DFT results

## Mg2ZnO3 (Immm), (001) surface, 13.5 Å film
DFT (PBEsol) results
avg. NN distance rNN: 2.060 angstrom
film thickness measured between the outermost atomic centers: 11.96 angstrom
minimum distance between any two atoms: 1.997 angstrom